InBBi2 [R3m] was studied in r2SCAN, where its density equals 8.241 g/cm³, its mean distance to the nearest neighbour equals 2.551 Å, its lattice constant a equals 3.648 Å, its lattice constant c equals 28.52 Å and its mean distance from the Bi site to its first shell of neighbours equals 2.330 Å. Mg4TiN4 [P-43m] was studied in PBEsol, where its density equals 3.006 g/cm³, its mean distance to the nearest neighbour equals 2.067 Å, its lattice constant a equals 4.807 Å and its mean distance from the Ti site to its 4 nearest neighbours equals 2.038 Å. Within r2SCAN, HfSn3Se8 (hafnium tin selenide) [Pm-3m] is found to have a density of 6.313 g/cm³, a mean distance to the nearest neighbour of 2.825 Å, a lattice constant a of 6.745 Å and a mean distance from the Sn site to its 8 nearest neighbours of 2.972 Å. Within PBE, the Ag-Cu-In compound Ag2CuIn [Pmm2] is found to have a density of 9.324 g/cm³, a mean distance to the nearest neighbour of 2.866 Å, a lattice constant a of 4.675 Å, a lattice constant b of 5.944 Å, a lattice constant c of 5.052 Å and a mean distance from the In site to its 12 nearest neighbours of 2.924 Å.